[HSE03] ScInO₃ (P6₃/mmc), ε_biax = +3% in the (10-10) plane: computed band gap = 3.54 eV
[HSE06@PBE] InAlPAs (Pm): computed direct band gap = 1.798 eV
[PBE0@PBE] Ge3SiO8 (Immm): computed band gap = 4.50 eV
[rigid-ion Morse (force field)] Ba2SnTiO6 (P4/mmm), -1.6% biaxial strain in the (001) plane: E_strained − E_unstrained = 5.926 meV/atom, average of the two in-plane principal stresses (tension taken as positive) = -4.555 GPa
[MACE-MPA-0 (machine-learned potential)] CoPtSi₂ (P2₁), ε_biax = -3% in the (001) plane: E_strained − E_unstrained = 5.088 meV/atom, average of the two in-plane principal stresses (tension taken as positive) = -1.911 GPa
[DFT-PBEsol] TaCr₃Si₄ (R3), [0001] axis strained by +3%, remaining dimensions unchanged: mean distance to the closest neighbouring atom = 2.357 Å, shortest Si–neighbor distance in the first coordination shell = 2.309 Å, maximum first-shell bond length around silicon = 3.080 Å
[r2SCAN+rVV10] CdVO₃ (Cmcm): largest atomic spin magnetic moment = 1.015 μ_B
[DFT-PBE] WO₃ (P4/nmm), -4.5% equibiaxial strain in (110), other strain components zero: mean distance to the closest neighbouring atom = 1.816 Å, shortest O–neighbor distance in the first coordination shell = 1.760 Å, maximum first-shell bond length around oxygen = 1.914 Å
[PET-MAD-S 1.6 (machine-learned potential)] Lu₂YSc₃O₉ (P3m1), ε_biax = -1.5% in the (0001) plane: volume = 11.8 Å3/atom
[DFT-PBEsol] rock-salt ZnTe: mean density of states in a window of roughly ±0.2 eV centred on EF = 0.490 states/eV per atom, mean magnitude of the group velocity on the Fermi surface = 6.712 10⁵ m/s, G_VRH = 22.49 GPa, Hill-averaged Young's modulus = 60.43 GPa, C11 = 109.2 GPa, C12 = 41.84 GPa [expt.: ZnTe (F-43m): shear modulus 23 GPa (polycrystal, 298 K); ZnTe (zincblende, F-43m): Young's modulus 64 GPa (isotropic polycrystal average)]
[DFT-PBEsol] ordered MgSi₀.₂₅Ge₀.₇₅N₂ (P1): electron effective mass = 0.27 mₑ
[DFT-PBEsol] GeC₃ (P-4m2): formation energy per atom = 0.84 eV per atom